Calculated properties

Ge-doped monoclinic ZrO₂ (P21/c, 12.5% of cation sites) with the dopants successively filling adjacent cation planes perpendicular to the a axis of the polar phase, Zr₂₈Ge₄O₆₄ periodic cell, no epitaxial constraint, relaxed lattice by r2SCAN+rVV10 (remark: not checked against measurements) -> shortest edge of the pseudocubic cell 5.106 Å, middle edge of the pseudocubic cell 5.125 Å, longest edge of the pseudocubic cell 5.328 Å
monoclinic (P21/c) Hf0.5Zr0.5O2 with Si on 3.12% of the cation sites and uncompensated vacancies on 1.56% of the O sites, stress-free, one quasi-random Zr16Hf15SiO63 cell by DFT-r2SCAN (remark: not checked against measurements) -> shortest edge of the pseudocubic cell 5.115 Å, middle edge of the pseudocubic cell 5.177 Å, longest edge of the pseudocubic cell 5.323 Å
monoclinic (P21/c) Hf0.5Zr0.5O2 with Sn on 18.8% of the cation sites, stress-free, one quasi-random Hf13Zr13Sn6O64 cell by DFT (LDA) (remark: not checked against measurements) -> shortest edge of the pseudocubic cell 5.072 Å, middle edge of the pseudocubic cell 5.139 Å, longest edge of the pseudocubic cell 5.254 Å
Sr-doped tetragonal (P42/nmc) Hf₀.₅Zr₀.₅O₂ with Sr on 3.12% of cation sites and compensating vacancies on 1.56% of O sites, fully relaxed, single Zr₁₆Hf₁₅SrO₆₃ SQS by DFT-HSE06 (remark: not checked against measurements; the tetragonal cell is distorted, and is tetragonal only on average) -> shortest edge of the pseudocubic cell 5.101 Å, middle edge of the pseudocubic cell 5.101 Å, longest edge of the pseudocubic cell 5.202 Å
monoclinic (P21/c) Hf0.5Zr0.5O2 with Y on 3.12% of the cation sites and Ta on 3.12% of the cation sites, stress-free, one quasi-random Hf15Zr15YTaO64 cell by DFT (LDA) (remark: not checked against measurements) -> shortest edge of the pseudocubic cell 5.071 Å, middle edge of the pseudocubic cell 5.165 Å, longest edge of the pseudocubic cell 5.228 Å
monoclinic ZrO₂, space group P21/c, with La on 6.25% and Nb on 6.25% of cation sites, 0% biaxial strain relative to the polar phase's (001) plane, lowest-energy orientation for this phase, one Zr₂₈La₂Nb₂O₆₄ SQS cell by DFT-PBEsol (remark: not checked against measurements) -> shortest edge of the pseudocubic cell 5.086 Å, middle edge of the pseudocubic cell 5.278 Å, longest edge of the pseudocubic cell 5.304 Å
Ni:ZrO₂ in the antipolar Pbca phase, 9.38 cation% Ni, with compensating V_O on 4.69% of O sites, fully relaxed, single Zr₂₉Ni₃O₆₁ SQS by DFT (LDA) (remark: not checked against measurements) -> shortest edge of the pseudocubic cell 5.002 Å, middle edge of the pseudocubic cell 5.066 Å, longest edge of the pseudocubic cell 5.132 Å
Sr-doped tetragonal (P42/nmc) Hf₀.₅Zr₀.₅O₂ with Sr on 6.25% of cation sites and compensating vacancies on 3.12% of O sites, -2% biaxial strain relative to the polar phase's (111) plane, lowest-energy orientation for this phase, one Hf₁₅Zr₁₅Sr₂O₆₂ SQS cell by r2SCAN+rVV10 (remark: not checked against measurements; the tetragonal cell is distorted, and is tetragonal only on average) -> shortest edge of the pseudocubic cell 5.091 Å, middle edge of the pseudocubic cell 5.099 Å, longest edge of the pseudocubic cell 5.180 Å
P21/c-phase HfO₂ doped with yttrium (6.25% of cations), with oxygen vacancies on 1.56% of oxygen sites for charge compensation and on another 3.12% without compensation, fully relaxed, single Hf₃₀Y₂O₆₁ SQS by r2SCAN+rVV10 (remark: not checked against measurements) -> shortest edge of the pseudocubic cell 5.110 Å, middle edge of the pseudocubic cell 5.196 Å, longest edge of the pseudocubic cell 5.261 Å
t-HfO₂ (space group P42/nmc) with 12.5% Ce placed in adjacent cation planes in turn, the planes perpendicular to b of the polar phase, Hf₂₈Ce₄O₆₄ periodic cell, no epitaxial constraint, relaxed lattice by DFT-r2SCAN (remark: not checked against measurements; the tetragonal cell is distorted, and is tetragonal only on average; the atoms moved further after the cell was relaxed, which leaves some stress) -> shortest edge of the pseudocubic cell 5.109 Å, middle edge of the pseudocubic cell 5.114 Å, longest edge of the pseudocubic cell 5.237 Å
antipolar o-ZrO₂ (Pbca) containing 6.25% Al and 6.25% Y on a cation basis plus compensating V_O on 3.12% of the O sublattice, fully relaxed, single Zr₂₈Al₂Y₂O₆₂ SQS by r2SCAN+rVV10 (remark: not checked against measurements) -> shortest edge of the pseudocubic cell 5.057 Å, middle edge of the pseudocubic cell 5.085 Å, longest edge of the pseudocubic cell 5.221 Å
monoclinic (P21/c) Hf0.5Zr0.5O2 with Se on 3.12% of the anion sites, stress-free, one quasi-random Hf16Zr16O62Se2 cell by r2SCAN+rVV10 (remark: not checked against measurements) -> shortest edge of the pseudocubic cell 5.143 Å, middle edge of the pseudocubic cell 5.242 Å, longest edge of the pseudocubic cell 5.267 Å
magnesium-doped ZrO₂ in the polar Pca2_1 phase, Mg on 3.12% of cation sites with compensating V_O on 1.56% of O sites, +3% biaxial strain relative to the polar phase's (111) plane, lowest-energy orientation for this phase, one Zr₃₁MgO₆₃ SQS cell by DFT-r2SCAN (remark: not checked against measurements; the best-oriented polar phase is strongly distorted) -> shortest edge of the pseudocubic cell 5.135 Å, middle edge of the pseudocubic cell 5.145 Å, longest edge of the pseudocubic cell 5.354 Å
polar orthorhombic (Pca21) ZrO₂ with Ce on 6.25% of the cation sites, 0% biaxial strain relative to the polar phase's (111) plane, lowest-energy orientation for this phase, one Zr₃₀Ce₂O₆₄ SQS cell by r2SCAN+rVV10 (remark: not checked against measurements) -> shortest edge of the pseudocubic cell 5.092 Å, middle edge of the pseudocubic cell 5.114 Å, longest edge of the pseudocubic cell 5.285 Å
gallium and tantalum co-doped Hf₀.₅Zr₀.₅O₂, antipolar orthorhombic phase (Pbca), at 3.12% and 3.12% of cation sites, respectively, fully relaxed, single Hf₁₅Zr₁₅GaTaO₆₄ SQS by DFT (LDA) (remark: not checked against measurements) -> shortest edge of the pseudocubic cell 4.958 Å, middle edge of the pseudocubic cell 5.007 Å, longest edge of the pseudocubic cell 5.179 Å
scandium and tantalum co-doped HfO₂, antipolar orthorhombic phase (Pbca), at 12.5% and 12.5% of cation sites, respectively, fully relaxed, single Hf₂₄Sc₄Ta₄O₆₄ SQS by r2SCAN+rVV10 (remark: not checked against measurements) -> shortest edge of the pseudocubic cell 4.967 Å, middle edge of the pseudocubic cell 5.030 Å, longest edge of the pseudocubic cell 5.197 Å